rSCAN predicts that the (100) facet of monoclinic HfWO4 [P2_1] (9.8 Å thin film) has a calculated minimum direct band gap of 0.528 eV.
PBE+D3(BJ) gives β-GaSe [P6_3/mmc] (ε_biaxial = +2.4%, strain plane (0001)) a lattice parameter along the a axis of 3.868 Å and a unit cell dimension c of 15.86 Å. In the lab, unstrained GaSe (β (GaS type), P63/mmc) shows a = 3.755 Å (β assignment uncertain).
optB88-vdW predicts that HfSnSe4 [P2/m] has a density of electronic states g(E) within roughly 0.4 eV on either side of the Fermi level of 0.284 states/eV per atom and a mixing energy relative to SnSe2 and HfSe2 in the P-3m1 structure of 49.10 meV atom⁻¹.
optB88-vdW predicts that a 2D sheet of 1T-HfS2 [P-3m1] (4 layers thick) has a calculated minimum direct band gap of 1.896 eV.
B3LYP predicts that rhombohedral TiSn3S8 [R-3m] has a calculated widest band gap in the vicinity of the Fermi level of 1.796 eV and a calculated highest occupied to lowest unoccupied eigenvalue gap of 1.796 eV.
LDA gives the (100) surface of Ga2Al3AsSb4 [Imm2] (6.5 Å film) an EA of 4.8 eV.
PBE+D3(BJ) predicts that a sheet of Sb2SeTe2 [R3m] (2 layers) (remark: doubtful) has an EA of 4.1 eV.
HSE06 predicts that a 2D sheet of WTe2 has an EA of 3.3 eV.
PBE predicts that a (110) film of LiAg2Ge (about 9 Å thick) has a lattice parameter along the a axis of 4.547 Å, a cell parameter along the b axis of 6.430 Å, a mean nearest-neighbour (NN) spacing of 2.736 Å and a vertical height h between the lowest and highest atoms of 7.074 Å.
rev-vdW-DF2 predicts that monoclinic Bi2Sb2SeTe5 [Pm] has a volume per atom of 33 Å3/atom.
SCAN predicts that theta-Al2O3 has a calculated band gap of 5.4 eV. When it is measured, the band gap is 7.4 eV (θ).
WC gives the (100) facet of tetragonal HfSiO4 [P-42_1m] (6.7 Å thin film) (remark: doubtful: it includes the strain energy of another functional's geometry) a surface energy σ of 0.8 J m⁻².